Simulation summary

1. Sr2OsN3 (Immm): r²SCAN ratio of the highest to the middle plasma frequency in r2SCAN 6.5